DFT results

* amorphous La2O3, interstitial calcium (Ca_{i}): HSE06 (remark: this method failed its lab check; a learned potential made the glass) CTL standard deviation across sites, (+2/+1), relative to E_VBM 0.23 eV, CTL standard deviation across sites, (+1/0), relative to E_VBM 0.22 eV
* amorphous SiN1.333, interstitial potassium (K_{i}): HSE06 (remark: this method failed its lab check in oxides; a learned potential made the glass; the carrier often lies away from the defect) CTL standard deviation across sites, (+1/0), relative to E_VBM 0.23 eV
* amorphous InGaZnO4, rhenium-on-indium substitution (Re_{In}): HSE06 (remark: this method failed its lab check; a learned potential made the glass) CTL standard deviation across sites, (+3/+2), relative to E_VBM 0.23 eV, CTL standard deviation across sites, (+2/+1), relative to E_VBM 0.48 eV
* amorphous Sc2O3, interstitial carbon (C_{i}): HSE06 (remark: this method failed its lab check; a learned potential made the glass) CTL standard deviation across sites, (+4/+3), relative to E_VBM 0.26 eV, CTL standard deviation across sites, (+3/+2), relative to E_VBM 0.46 eV, CTL standard deviation across sites, (+2/+1), relative to E_VBM 0.19 eV, CTL standard deviation across sites, (0/-1), relative to E_VBM 0.38 eV, CTL standard deviation across sites, (-1/-2), relative to E_VBM 0.42 eV, CTL standard deviation across sites, (-2/-3), relative to E_VBM 0.24 eV